(110) surface of RuAl with 6.0 terrace Cl per nm², etch step *RuCl + *Cl → RuCl2(g) (the Ru is an adatom, and takes Cl from the terrace), cell area 1.00 nm² by transition-state theory on RPBE//r2SCAN+rVV10 (remark: not checked against measurements; its electronic state is in doubt; r2SCAN+rVV10's magnetism here may be an artefact; the products lie above the transition state) → log10 of the rate constant of crossing the barrier in s⁻¹ (25 °C) -1.5, log10 of the rate constant of crossing the barrier in s⁻¹ (250 °C) 4.6, log10 of the rate constant of crossing the barrier in s⁻¹ (600 °C) 7.8
Si(100)-(2×1):H with one H bonded to each Si of every dimer, band of the antisymmetric C-H stretch of CH3 bonded to C (2 modes per cell) at the reacting site after the step Si-H* + Ru(EtCp)(dmpd) → Si-Ru(EtCp)* + Hdmpd (dmpd = 2,4-dimethylpentadienyl), simulation cell of 1.2 nm² by GGA-PBEsol (remark: the product may have lower forms) → harmonic wavenumber (intensity-weighted mean) 3028 cm-1
ordered Hf$_{0.5}$Zr$_{0.5}$O$_2$ (space group Pc), Ti$_{Hf}$–Mg$_{Hf}$, polar orthorhombic phase, Hf and Zr in alternate (001) planes, charge -2, atom: Ti with 7 O at 1.80 to 2.46 Å, part of the defect by r2SCAN ΔSCF (remark: such values missed their lab check, which had only other elements) → core-level Ti 2p binding-energy shift (relative to Ti on Hf's site at charge 0) -0.57 eV, initial-state part of the Ti 2p shift (relative to Ti on Hf's site at charge 0) -0.61 eV, final-state (screening) part of the Ti 2p shift (relative to Ti on Hf's site at charge 0) 0.04 eV
monocation [VO(C$_6$H$_5$O$_2$)$_2$(H$_2$O)$_2$]⁺ in water solution, distorted octahedral, singlet, ligand bound by 2 phenolic O and 1 phenolic OH, protonated at coordinated phenolic O and phenolic O; ligand, in any protonation state: catecholate by ωB97M-V/SMD//B3LYP-D4 with no outer waters → HOMO energy -8.577 eV, LUMO energy (may be a diffuse state) -1.554 eV, continuum solvation energy -306.3 kJ/mol, dipole moment (about the center of mass) 13.38 D
reaction NiCp(NO)* → Ni(cyclo[CCHCHCHCH])(NO)* + H* on Si-terminated NiSi2(111) precovered with 5.2 CH3 per nm², A = 1.15 nm² by harmonic transition-state theory on rev-vdW-DF2 (remark: this method missed its lab check on clean surfaces' barriers; may be too fast, as any rise to the separated fragments isn't counted) → log10 of the forward rate constant in s⁻¹ (200 °C) 0.6, log10 of the forward rate constant in s⁻¹ (300 °C) 3.1, log10 of the forward rate constant in s⁻¹ (400 °C) 4.9, log10 of the reaction probability per collision from the gas (300 °C, if the layer doesn't block it) -6.1
gas-phase dissociative ionization e⁻ + Mg(EtCp)(OH) → Mg(EtCp) + OH⁺ + 2 e⁻ by ωB97M-V//ωB97X-D3(BJ) (remark: not checked against measurements) → thermochemical threshold energy at 0 K 17.71 eV
HfSiO$_4$ (space group I4$_1$/amd), Y$_{Hf}$–Al$_{Si}$, charge -1, spin 1/2, about Cs symmetry, nucleus: Hf with 8 O at 2.09 to 2.26 Å, 2.26 Å from the atom with the most spin by PBEsol on HSE06 geometries (remark: the isotropic part lacks core polarization) → isotropic ¹⁷⁷Hf hyperfine coupling a -10.2 MHz, axial ¹⁷⁷Hf hyperfine coupling b (A∥ = a + 2b) -0.43 MHz
one He atom on free-standing pristine monolayer InSe, at the TS for diffusion through the layer by r2SCAN+rVV10 → widening of the opening (mean in-plane move of the nearest In atoms away from the guest) 0.09 Å, widening of the opening (mean in-plane move of the nearest Se atoms away from the guest) 0.13 Å
gaseous Pd(OH)(hfac), name: (hexafluoroacetylacetonato)(hydroxo)palladium by binary-encounter-Bethe (BEB) theory on G0W0 levels//ωB97X-D3(BJ) (remark: not checked against measurements) → total electron-impact ionization cross section at 70 eV 24.5 Å², total electron-impact ionization cross section at 100 eV 25.7 Å², total electron-impact ionization cross section at 200 eV 22.8 Å², total electron-impact ionization cross section at 500 eV 14.7 Å², total electron-impact ionization cross section at 1000 eV 9.30 Å²
β-Si3N4 (space group P63/m), Mg on Si's site next to Si on N's site, charge -1, C1 symmetry, atom: the defect's Mg, with 4 N as neighbours by r²SCAN (remark: the structure may be metastable in r2SCAN) → single-atom (Einstein) wavenumber (stiffest axis, with all other atoms held) 501 cm-1, single-atom (Einstein) wavenumber (middle axis, with all other atoms held) 498 cm-1, single-atom (Einstein) wavenumber (softest axis, with all other atoms held) 248 cm-1
alpha-Al$_2$O$_3$, Hf$_{Al}$–Hf$_{Al}$, charge 0, spin 1, about Ci symmetry, nucleus: Hf with 6 O at 2.05 to 2.17 Å, part of the defect and with the most spin, mean of 2 alike by PBEsol on HSE06 geometries (remark: the ground state is unsure) → net spin on the atom (in its Voronoi cell) 0.667 electrons
a free-standing (001) film of 6 cation layers cut from monoclinic (P21/c) HfO2, 2×1 cell, bare, doped with 1 Al for Hf and 1 F for O per 53 Å² cell, dopants in the outermost cation layer by r2SCAN+rVV10 (remark: not checked against measurements; includes a lasting rearrangement of the host) → mean effective coordination number of Al 3.9, mean bond length of Al 1.778 Å, mean Bader charge of Al 2.47 e, mean number of cations bound to F 2, mean bond length of F 2.160 Å, mean Bader charge of F -0.75 e